Within r²SCAN0, calcium orthogermanate (No. 36) is found to have an energy of formation of -2.64 eV per atom.
Within r2SCAN meta-GGA, the (010) surface of CaCuGa4 (Cmcm) is found to have a work function of 4.24 eV.